Simulation summary

Compound & Space group & System & Method & Remark & Result \\
\hline
Nb2Os3Co & R-3m & - & MS-PBEl & - & D(E) averaged from about 0.2 eV below to about 0.2 eV above EF 0.964 states/eV per atom \\
Al4Ni2MoTi & Pmm2 & - & r2SCAN meta-GGA & - & D(E) averaged from about 0.2 eV below to about 0.2 eV above EF 0.594 states/eV per atom \\
Al3AuIn3Ge2 & P-62m & - & r2SCAN meta-GGA & doubtful & D(E) averaged from about 0.2 eV below to about 0.2 eV above EF 0.327 states/eV per atom \\
Al6Ag2NiMo & Amm2 & at a pressure of 6 GPa & HSE06 hybrid DFT & - & D(E) averaged from about 0.2 eV below to about 0.2 eV above EF 0.189 states/eV per atom \\
MnSrP & P4/nmm & at a pressure of 4.5 GPa & PBEsol+SOC & - & D(E) averaged from about 0.2 eV below to about 0.2 eV above EF 0.605 states/eV per atom; largest atomic spin magnetic moment 1.553 Bohr magnetons; maximum absolute site-resolved orbital moment m_orb 0.021 Bohr magnetons \\
Cu4PtNb & F-43m & under biaxial strain of +1.2% in the (001) plane & DFT (PBEsol) & - & D(E) averaged from about 0.2 eV below to about 0.2 eV above EF 0.605 states/eV per atom; E_strained − E_unstrained 3.683 meV/atom; ⟨σ∥⟩ (tension positive) 3.913 GPa \\
Cu3Cd5 & I4mm & - & vdW-DF-cx & - & D(E) averaged from about 0.2 eV below to about 0.2 eV above EF 0.244 states/eV per atom \\
HfTi2C2 & P3m1 & at 10 GPa & WC & - & D(E) averaged from about 0.2 eV below to about 0.2 eV above EF 0.368 states/eV per atom \\